- YIn2Te2S2 (Cm), on the lattice of ScIn2Te2S2: r2SCAN meta-GGA DOS within ~0.2 eV of E_F 0.300 states/eV per atom
- CoCuAl2 (Fm-3m): GGA-PBEsol formation enthalpy -0.38 eV atom⁻¹
- 1T-VTe2 (P-3m1), -4.5% biaxial strain in the (0001) plane, other dimensions held: HSE12s net spin moment 0.56 μB per atom
- tetragonal TiGa2Al3 (#115): r2SCAN meta-GGA ρ 4.471 g cm⁻³, mean nearest-neighbor separation 2.598 angstrom, a-axis length 3.922 angstrom, unit cell dimension c 6.477 angstrom, average distance from the Ti site to its 12 nearest neighbors 2.779 angstrom